Calculated properties

1. monoclinic Ba$_{2}$SbTaO$_{6}$ [C2/m]: HSE ΔH$_{f}$ -2.59 eV/atom
2. triclinic Pd$_{2}$Pt$_{13}$ [P$\bar{1}$]: r2SCAN+SOC (remark: doubtful: it includes the strain energy of another functional's geometry) ΔH$_{f}$ -0.01 eV/atom
3. trigonal HfNbSe$_{2}$Te$_{2}$ [P3m1]: SCAN (remark: doubtful: it includes the strain energy of another functional's geometry) ΔH$_{f}$ -0.89 eV/atom
4. MgZrRuRh [P-42m]: MS-PBEl (remark: doubtful: it includes the strain energy of another functional's geometry) ΔH$_{f}$ -0.56 eV/atom
5. cubic TiMnCo$_{4}$ [F$\bar{4}$3m]: RPA@PBEsol (remark: doubtful: it includes the strain energy of another functional's geometry) ΔH$_{f}$ -0.19 eV/atom
6. Mo6RhPd [Pm-3]: rev-vdW-DF2 (remark: doubtful: it includes the strain energy of another functional's geometry) ΔH$_{f}$ 0.05 eV/atom
7. LaSeH [P-6m2]: r²SCAN ΔH$_{f}$ -1.75 eV/atom
8. rhombohedral Sb$_{4}$Al$_{3}$P$_{6}$As [R3m]: PET-OMat-S (machine-learned potential) ΔH$_{f}$ -0.08 eV/atom